Q: What does r2SCAN give for a two-dimensional crystal of Co₂TeO₃Cl₂ in P2₁/m (2 ML)?
A: The largest local magnetic moment (spin contribution) is 2.589 μ_B.